Simulation summary

We ran r2SCAN+rVV10 on the (001) face of ZrSe₃ in P2₁/m and found that its surface energy is 0.2 J/m².